Calculated properties

Task: estimate the PET-OMat-S (machine-learned potential) result for NaBiS2 (Pm).
Answer: V/N 25.2 A^3/atom

Task: estimate the DFT (r2SCAN) result for In2SnTeO8 (Cmmm).
Answer: electron effective mass m* 0.22 m0

Q: What does DFT-PBEsol give for GdCuMnGe2 (I-4m2) (-3.6% biaxial strain parallel to (100))?
A: The lowest Γ-point phonon frequency excluding acoustic modes (imaginary reported as negative) is 102.3 cm⁻¹.

Q: What does MS-PBEl give for V4Ta (R-3m)?
A: The calculated electronic band gap is 0.00 eV.

Q: What does DFT (r2SCAN) give for ordered Zn0.5Cd0.5S (P-4m2) (remark: doubtful)?
A: The average κ_L at room temperature is 14.36 W/m·K.

Q: What does DFT (r2SCAN) give for In3GaS4Te2 (P1)?
A: The V/N is 30.0 A^3/atom.

Task: estimate the PET-OMAD-S (machine-learned potential) result for HgPb3Sn2Te6 (C2/m).
Answer: lowest Γ-point phonon frequency excluding acoustic modes (imaginary reported as negative) 19.85 cm⁻¹

Q: What does PET-OMat-S (machine-learned potential) give for Ti6Mn4FeRu (I4/mmm)?
A: The V/N is 13.5 A^3/atom.